ordered TiSe0.5S0.5 [Imm2] ((100) in-plane biaxial strain of -0.75%) was studied in PBE, where its cell parameter a equals 3.365 angstrom, its cell length b equals 6.576 angstrom, its c-axis lattice parameter equals 5.753 angstrom, its D_calc equals 5.393 g/cm3, its average distance from each atom to its closest neighbor equals 2.520 angstrom and its shortest Ti–neighbor distance in the first coordination shell equals 2.518 angstrom.
TiNbPt4Al2 [P4/mmm] was studied in AM05, where its volume per atom equals 15 Å³ per atom.
Within r2SCAN, HgGaAl4Se8 [F-43m] is found to have a D(E) averaged from about 0.4 eV below to about 0.4 eV above EF of 0.135 states/eV per atom.
WVSe2Te2 [P-6m2] (on the lattice of WMoSe2Te2) was studied in rev-vdW-DF2, where its D(E) averaged from about 0.2 eV below to about 0.2 eV above EF equals 0.518 states/eV per atom, its spin polarisation near the Fermi level equals -33.92 % and its maximum site-projected spin moment equals 0.852 μ_B.